According to r2SCAN+D3(BJ)-ATM, Cd₃Zn₂Te₄Se (Cm, #8) has a volume of 31 A^3/atom.